Within r2SCAN+rVV10, Pt(001) on α-cristobalite-structured SiO2(111) is found to have a spacing of 2.85 Å.
Within r2SCAN+rVV10, 1L GeSe contacted by Pt(111) (remark: the sheet didn't stay whole) is found to have a spacing of 2.07 Å.
WSSe on MoO3 was studied in r2SCAN+rVV10 (remark: unreliable, as it has next to no gap), where its spacing equals 2.963 Å.
1L SnS contacted by Ti(10-11) was studied in r2SCAN+rVV10 (remark: the sheet didn't stay whole), where its spacing equals 1.423 Å.
Within r2SCAN+rVV10, AgMg(110) on LiCl(001) is found to have a spacing of 3.19 Å.
monolayer SnS2 on Sb(01-12) was studied in r2SCAN+rVV10, where its spacing equals 3.154 Å and its change of vacuum level on adding the sheet equals 0.922 eV.
Within r2SCAN+rVV10, Bi(0001) on LaScO3(010) is found to have a spacing of 2.50 Å.
Sb(0001) on TiO2-terminated SrTiO3(001) was studied in r2SCAN+rVV10, where its spacing equals 2.98 Å.
Bi(0001) on BaF2(110) was studied in r2SCAN+rVV10, where its spacing equals 3.16 Å.
Within r2SCAN+rVV10, 1L SnSe contacted by Ta(100) (remark: the sheet didn't stay whole) is found to have a spacing of 1.507 Å.
Within r2SCAN+rVV10, Bi(0001) on Mg-ended KMgF3(001) (cubic perovskite structure) is found to have a spacing of 3.12 Å.
Pb(111) on KBr(001) was studied in r2SCAN+rVV10, where its spacing equals 3.60 Å.
Within r2SCAN+rVV10, Sb(0001) on Sr2TiO4(001) is found to have a spacing of 3.20 Å.